Calculated properties

orthorhombic Hf₂Zr₃Al [Amm2] | LAK (remark: doubtful: it includes the strain energy of another functional's geometry) | ΔH_mix relative to Hf₅Al (P-62m) and Zr₅Al (P-62m) 3.400 meV atom⁻¹